compound  space group  case  method  ΔEf [eV]
K18Ni10Sn11O40  P1  neutral Sn vacancy, Sn-rich  r2SCAN+U  1.33
Y2BaO2  I4/mmm, tetragonal  neutral oxygen-site vacancy (VO), oxygen chemical potential at its upper limit  r2SCAN+rVV10  6.91
Pd3K4S2  P-3m1, trigonal  neutral sulfur-site vacancy (VS), sulfur chemical potential at its upper limit  r2SCAN  3.77
AlBe4C2N  P3m1, trigonal  neutral nitrogen-site vacancy (VN), nitrogen chemical potential at its upper limit  r2SCAN  4.89
BiBa2LiTe  P63/mmc, hexagonal  neutral tellurium-site vacancy (VTe), tellurium chemical potential at its upper limit  r2SCAN+rVV10  4.67
Al3YC3  R3m, rhombohedral  neutral aluminum-site vacancy (VAl), aluminum chemical potential at its upper limit  r2SCAN  4.60
Au2CaCsAs2  P-3m1, trigonal  neutral calcium-site vacancy (VCa), calcium chemical potential at its upper limit  r2SCAN  4.63
Pt2NiTa  I4/mmm, tetragonal  neutral nickel-site vacancy (VNi), nickel chemical potential at its upper limit  r2SCAN  1.05
K3Sr16Sm5SbAsS22  Cm  neutral S vacancy, S-rich  r2SCAN+rVV10  5.20
AlP  Pbam, orthorhombic  neutral aluminum-site vacancy (VAl), aluminum chemical potential at its upper limit  r2SCAN  3.35
MoTaN  P4/nmm, tetragonal  neutral nitrogen-site vacancy (VN), nitrogen chemical potential at its upper limit  r2SCAN  3.36
Rb6Fe6SnSi17O48  P1  neutral O vacancy, O-rich  r2SCAN+U  2.55
Pd3Rb2S4  Fmmm, orthorhombic  neutral sulfur-site vacancy (VS), sulfur chemical potential at its upper limit  r2SCAN  2.16
AgIn3Te2Se3  P1  neutral Ag vacancy, Ag-rich  r2SCAN+rVV10  1.00
V2Mg3O5  C2/m, monoclinic  neutral vanadium-site vacancy (v_V), vanadium chemical potential at its upper limit  r2SCAN+U  1.06
AuPd2Se6  R-3, rhombohedral  neutral selenium-site vacancy (VSe), selenium chemical potential at its upper limit  r2SCAN+rVV10  0.76
Ca4SiS2  Cmcm  neutral S vacancy, S-rich  r2SCAN  5.09
Al2GaSe3  C2/m, monoclinic  neutral selenium-site vacancy (VSe), selenium chemical potential at its upper limit  r2SCAN+D4  3.10
B1 CdS  -  neutral cadmium-site vacancy (VCd), cadmium chemical potential at its upper limit  r2SCAN+rVV10  3.22
GaSr3NaSbAsTe2  P21/c, monoclinic  neutral tellurium-site vacancy (VTe), tellurium chemical potential at its upper limit  r2SCAN+rVV10  4.56
HfY2S5  C2/m, monoclinic  neutral hafnium-site vacancy (VHf), hafnium chemical potential at its upper limit  r2SCAN  7.54
AlTa2C  R-3m, rhombohedral  neutral aluminum-site vacancy (VAl), aluminum chemical potential at its upper limit  r2SCAN  2.35
Ca4Li4Si2S5  R-3m, rhombohedral  neutral sulfur-site vacancy (VS), sulfur chemical potential at its upper limit  r2SCAN  5.12
Ru7TiO16  Immm, orthorhombic  neutral oxygen-site vacancy (VO), oxygen chemical potential at its upper limit  r2SCAN  3.55
V10Mg11O21  C2/m, monoclinic  neutral magnesium-site vacancy (v_Mg), magnesium chemical potential at its upper limit  r2SCAN  1.50
Zr2Hf4BeCl12  P-1, triclinic  neutral chlorine-site vacancy (VCl), chlorine chemical potential at its upper limit  r2SCAN+rVV10  4.73
ZnHfZrN3  R3m  neutral Zn vacancy, Zn-rich  r2SCAN  1.26
Ti13Ca14H2O39  Pm, monoclinic  neutral titanium-site vacancy (VTi), titanium chemical potential at its upper limit  r2SCAN  2.80
GaPtSe  P21/c, monoclinic  neutral gallium-site vacancy (VGa), gallium chemical potential at its upper limit  r2SCAN  3.33
Ca16Si3BiSbTe7  P1, triclinic  neutral tellurium-site vacancy (VTe), tellurium chemical potential at its upper limit  r2SCAN  4.24
KB3CN2  Cmcm, orthorhombic  neutral nitrogen-site vacancy (VN), nitrogen chemical potential at its upper limit  r2SCAN  6.91
CuNd2KS4  Cmcm, orthorhombic  neutral sulfur-site vacancy (VS), sulfur chemical potential at its upper limit  r2SCAN  3.96